DFT results

A neutral Ir vacancy (next to 6 La and 3 Sb) in IrLaSb (P31m, #157) (cell size N_atoms = 27) was studied in r2SCAN meta-GGA, where its average outward movement of the atoms coordinating the defect site equals 0.037 Å and its largest displacement of a host atom equals 0.165 Å.
Within r2SCAN meta-GGA, a neutral Br vacancy (site 2 of 2) in AgBr6Na2Sb (R3, #146) (cell size N_atoms = 30) is found to have an average outward movement of the atoms coordinating the defect site of 0.073 Å and a largest displacement of a host atom of 0.345 Å.
A neutral As vacancy in As2BaNiTi (I-4m2, #119) (cell size N_atoms = 25) was studied in r2SCAN meta-GGA, where its average outward movement of the atoms coordinating the defect site equals -0.208 Å and its largest displacement of a host atom equals 0.400 Å.
Within r2SCAN meta-GGA, a neutral P vacancy in pyrite-type platinum diphosphide (Pa-3, #205) (cell size N_atoms = 24) is found to have an average outward movement of the atoms coordinating the defect site of 0.042 Å and a largest displacement of a host atom of 0.058 Å.